Computed values

Calculations on MgPt4Al3 [Pmma, no. 51] with r2SCAN meta-GGA yield a magnesium electric field gradient (V_zz) of -0.41 ×10²¹ V/m², a quadrupole asymmetry parameter for magnesium of 0.25, an abs(C_Q) for Mg of 1.97 MHz and a position of the highest-frequency peak in the magnesium NQR spectrum of 0.584 MHz.

Calculations on Sc5Ir6Al [Immm, no. 71] with r2SCAN meta-GGA yield an aluminum electric field gradient (V_zz) of -0.17 ×10²¹ V/m², a quadrupole asymmetry parameter for aluminum of 0.37, an abs(C_Q) for Al of 0.611 MHz and a position of the highest-frequency peak in the aluminum NQR spectrum of 0.179 MHz.

With r2SCAN meta-GGA, we obtain for SrHfO3 [Pnma, no. 62] a strontium electric field gradient (V_zz) of -4.41 ×10²¹ V/m², a quadrupole asymmetry parameter for strontium of 0.49, an abs(C_Q) for Sr of 32.5 MHz, a position of the highest-frequency peak in the strontium NQR spectrum of 5.31 MHz, a hafnium electric field gradient (V_zz) of 2.52 ×10²¹ V/m² and a quadrupole asymmetry parameter for hafnium of 0.43.

With r2SCAN+rVV10, we obtain for C15H10KNO5 [P21, no. 4] a potassium electric field gradient (V_zz) of -2.76 ×10²¹ V/m², a quadrupole asymmetry parameter for potassium of 0.53, an abs(C_Q) for K of 4.02 MHz, a position of the highest-frequency peak in the potassium NQR spectrum of 2.10 MHz, a nitrogen electric field gradient (V_zz) of -6.68 ×10²¹ V/m² and a quadrupole asymmetry parameter for nitrogen of 0.04.

Calculations on Yb3GeO [Pnma, no. 62] with r2SCAN meta-GGA yield a germanium electric field gradient (V_zz) of 4.50 ×10²¹ V/m², a quadrupole asymmetry parameter for germanium of 0.71, an abs(C_Q) for Ge of 21.3 MHz, a position of the highest-frequency peak in the germanium NQR spectrum of 3.40 MHz, an oxygen electric field gradient (V_zz) of 0.25 ×10²¹ V/m² and a quadrupole asymmetry parameter for oxygen of 0.25.

With r2SCAN+rVV10, we obtain for C13H15F3N2OS [P21, no. 4] an oxygen electric field gradient (V_zz) of 14.5 ×10²¹ V/m², a quadrupole asymmetry parameter for oxygen of 0.41, an abs(C_Q) for O of 8.97 MHz, a position of the highest-frequency peak in the oxygen NQR spectrum of 2.61 MHz, a sulfur electric field gradient (V_zz) of -21.2 ×10²¹ V/m² and a quadrupole asymmetry parameter for sulfur of 0.55.

Calculations on Ag2AuSiSe4 [I-42m] with r2SCAN+rVV10 yield a silver electric field gradient (V_zz) of -3.72 ×10²¹ V/m², a quadrupole asymmetry parameter for silver of 0.00, a silicon electric field gradient (V_zz) of 0.01 ×10²¹ V/m², a selenium electric field gradient (V_zz) of 19.7 ×10²¹ V/m² and a quadrupole asymmetry parameter for selenium of 0.80.

Calculations on BiGaAl2Se6 [C2/c, no. 15] with r2SCAN+rVV10 yield a bismuth electric field gradient (V_zz) of 10.7 ×10²¹ V/m², a quadrupole asymmetry parameter for bismuth of 0.27, an abs(C_Q) for Bi of 109 MHz, a position of the highest-frequency peak in the bismuth NQR spectrum of 18.1 MHz, a gallium electric field gradient (V_zz) of -3.38 ×10²¹ V/m² and a quadrupole asymmetry parameter for gallium of 0.59.

Calculations on C18H20CuN2O10S2 [P-1, no. 2] with r2SCAN+rVV10 yield a nitrogen electric field gradient (V_zz) of -5.90 ×10²¹ V/m², a quadrupole asymmetry parameter for nitrogen of 0.20, an abs(C_Q) for N of 2.92 MHz, a position of the highest-frequency peak in the nitrogen NQR spectrum of 2.33 MHz, a copper electric field gradient (V_zz) of 3.15 ×10²¹ V/m² and a quadrupole asymmetry parameter for copper of 0.86.

Calculations on In4AlS6 [Cc, no. 9] with r2SCAN+rVV10 yield an aluminum electric field gradient (V_zz) of 0.75 ×10²¹ V/m², a quadrupole asymmetry parameter for aluminum of 0.30, an abs(C_Q) for Al of 2.65 MHz and a position of the highest-frequency peak in the aluminum NQR spectrum of 0.783 MHz.

With r2SCAN+rVV10, we obtain for Ba2CeZrS6 [P21/c, no. 14] a zirconium electric field gradient (V_zz) of 1.22 ×10²¹ V/m², a quadrupole asymmetry parameter for zirconium of 0.29, an abs(C_Q) for Zr of 5.18 MHz and a position of the highest-frequency peak in the zirconium NQR spectrum of 1.53 MHz.

With r2SCAN meta-GGA, we obtain for 6H-perovskite Ba3CaSb2O9 a calcium electric field gradient (V_zz) of 0.71 ×10²¹ V/m², a quadrupole asymmetry parameter for calcium of 0.45, an abs(C_Q) for Ca of 0.703 MHz, a position of the highest-frequency peak in the calcium NQR spectrum of 0.147 MHz, an antimony electric field gradient (V_zz) of 2.93 ×10²¹ V/m² and a quadrupole asymmetry parameter for antimony of 0.65.